At the r²SCAN level, NaLiMoO4 [I2_12_12_1] (NSP calculation) shows a formation energy of -2.3 eV per atom.

At the r²SCAN level, Pr3AgO6 [P-1] shows a formation energy of -2.8 eV per atom.

According to r2SCAN+rVV10, orthorhombic perovskite CaHfS3 has a formation energy of -2.0 eV per atom.

According to r2SCAN+rVV10, OsSbP [P21/c] has a formation energy of -0.3 eV per atom.

At the r²SCAN level, Y3Ni4In13 [Pm-3n] shows a formation energy of -0.4 eV per atom.

According to rev-vdW-DF2, TiHCl [Pmmn] has a formation energy of -0.9 eV per atom.

At the r²SCAN level, MgSiS4 [C2/m] shows a formation energy of -0.9 eV per atom.

At the HSE06 level, Zn3SeS2 [Cmc2_1] shows a formation energy of -0.9 eV per atom.

At the GGA-PBE level, MnFe2IrSi2 [P-3m1] shows a formation energy of -0.4 eV per atom.

At the r²SCAN level, ordered Cs0.5K0.5TaS3 [P1] shows a formation energy of -1.3 eV per atom.

According to r²SCAN, Li5OsIrSi3 [R3m] has a formation energy of -0.3 eV per atom.

At the r²SCAN level, double perovskite Cs2KInF6 shows a formation energy of -3.0 eV per atom.